DFT results

α-quartz SiO₂(0001) with 9.7 geminal silanols per nm², Cl-substituted at 6.3 OH sites per nm², one impact of a neutral 25 eV Ar atom, incident along the normal, aimed at a point 0.1 Å from the highest Si atom, on a line that passes 1.97 Å from Cl 2.7 Å above the top and 1.32 Å from H 1.7 Å above the top, slab at 0 K by r²SCAN molecular dynamics (remark: not checked against measurements; one trajectory, not a mean) => number of unrestored bonds in the slab between the remaining atoms, after relaxing 0.00, number of bonds formed in the slab between the remaining atoms after relaxation 0.00
free-standing SLG, one impact of a neutral 25 eV Ar atom, incident along the normal, on a line that passes 0.76 Å from C at the top and 0.86 Å from C at the top, slab at 0 K by r²SCAN molecular dynamics (remark: not checked against measurements; one trajectory, not a mean) => number of target bonds broken and not re-formed 0.00